{"formula": "molybdenum monophosphide", "sg": "P-6m2", "case": "vacancy-mediated germanium diffusion, on Mo's site, paired with a vacancy of Mo", "xc": "RPBE on r²SCAN geometries", "remark": "not checked against measurements; a structure wasn't relaxed in its final electronic state", "solute-vacancy binding energy (positive if they attract) [eV]": 0.30}
{"formula": "Mn substituting for Ti at the (113) twin boundary in C54 TiSi2", "case": "1.4 solute atoms per nm², with a the shortest axis and c the longest", "xc": "RPBE", "remark": "not checked against measurements", "segregation energy from the same sort of site in bulk TiSi2 (negative if bound) (most stable site) [eV]": -0.98}
{"formula": "GaS monolayer on a polar CuGaP2Se6 monolayer", "case": "√3×√3 on 1×1 cells, rotated by 30°, the polar layer strained to fit, the polar layer's dipole towards GaS, which lies on its side with the Cu", "xc": "optB86b-vdW", "remark": "not checked against measurements; the polarity is only the starting one, as the polar layer doesn't keep both", "electrostatic potential step (vacuum above minus below) [V]": -0.064}
{"formula": "PtAl2", "sg": "Fm-3m", "case": "interstitial O, having pushed one Pt off its site", "xc": "r²SCAN + defect scattering theory", "remark": "not checked against measurements; less reliable, as a host atom has left its site; another form has nearly the same energy", "residual resistivity in the dilute limit [μΩ cm per at.%]": 17.3}
{"formula": "α-cristobalite SiO2(101) with a single-silanol density of 4.9 nm⁻²", "case": "reaction O-Si(NMe2)3* + NH3 → O-Si(NH2)(NMe2)2* + HNMe2 (co-reactant's ligand exchange; following O-H* + Si(NMe2)4 → O-Si(NMe2)3* + HNMe2; the grafted Si is bonded to one O of the surface), 1.63 nm² cell", "xc": "HSE06-D3(BJ)//r²SCAN+rVV10 with a CCSD(T) cluster correction", "remark": "r2SCAN+rVV10 missed its lab check on barriers; a higher saddle may lie on the way", "activation barrier (from the adsorbed state) [eV]": 1.50, "transition-state energy (relative to the separated reactants) [eV]": 0.90, "reverse barrier (from the adsorbed products) [eV]": 1.44}
{"formula": "amorphous Ga-Zn oxide (Ga:Zn = 2:1)", "case": "Ga atom (with a share of the trapped electrons; neighbours O at 1.85, 1.93 and 2.05 Å; nearest metal Zn at 2.54 Å; 1.77 Å from the defect) at an O vacancy holding one H (charge -1; as H on metal; the missing O was bonded to 2 Ga and 2 Zn; nearest metals Ga at 1.8 Å, Zn at 2.1 Å, Zn at 2.1 Å, Ga at 2.4 Å and Ga at 3.3 Å)", "xc": "HSE06 ΔSCF on r²SCAN geometries", "remark": "not checked against measurements; a learned potential made the glass; metals trap two of the electrons; includes a lasting rearrangement of the glass; without the cell's charged background, about 0.2 eV higher per unit of positive charge", "core-level Ga 2p binding-energy shift (relative to its element's mean in the defect-free film) [eV]": -0.78}
{"formula": "hydroxylated m-HfO2(-111) with 2.3 terminal OH, 2.3 bridging OH and 2.3 H2O per nm²", "case": "F atom (bonded to Hf of the surface; accepting an H bond from O) of reacted NF3 (split into FNO (with O from the slab, with no bond to the surface) and 2 × F (on Hf)), coverage 0.76 per nm²", "xc": "PBEsol ΔSCF on r²SCAN+rVV10 geometries", "remark": "not checked against measurements; other products may be lower", "core-level F 1s binding-energy shift (relative to F bonded to N in gaseous NF3) [eV]": -5.66}
{"formula": "adsorbed SiHI2 on the Ni-terminated δ-phase Ni2Si(100) slab (lattice parameters b < a < c) with a preadsorbed Si coverage of 15.3 nm⁻²", "case": "1.05 nm² cell", "xc": "optB88-vdW//rev-vdW-DF2", "remark": "the same calculation in rev-vdW-DF2 missed its lab check on clean surfaces", "formation energy (against HI(g), SiH4(g) and H2(g)) [eV]": -2.58}